First-principles data

wurtzite AlN, Ti<sub>i</sub>, q = +2, S = 2/2, without phonon–carrier scattering, orientational average / HSE06 (partly with r2SCAN force constants) + T-matrix and Boltzmann transport (remark: the same calculation in r2SCAN missed its lab check on dopants that give free carriers; the defect's scattering is probably a little low; leaves out scattering by the defect's spin or reorientation) / defect concentration n<sub>d</sub> that lowers κ<sub>L</sub> by 10% at 300 K 5.2e+18 per cm³ / defect concentration n<sub>d</sub> that lowers κ<sub>L</sub> by 50% at 300 K 7.1e+19 per cm³
3C-SiC in F-43m, Mn on Si's site, neutral, 3 unpaired electrons / HSE06 (partly with r2SCAN force constants) + T-matrix and Boltzmann transport (remark: the same calculation in r2SCAN missed its lab check; leaves out scattering by the defect's spin or reorientation; rough, as its electronic state depends on the k-points; rough, as a distortion around the defect is nearly unstable) / defect concentration n<sub>d</sub> that lowers κ<sub>L</sub> by 10% at 300 K 1.6e+17 per cm³ / defect concentration n<sub>d</sub> that lowers κ<sub>L</sub> by 50% at 300 K 8.4e+18 per cm³